Computed values

Q: What does HSE06 give for a (10-10) slab of calcium iridium indium germanide (Ca3IrIn3Ge2) (P-62m) (6.3 Å thick layer)?
A: The work function is 3.55 eV.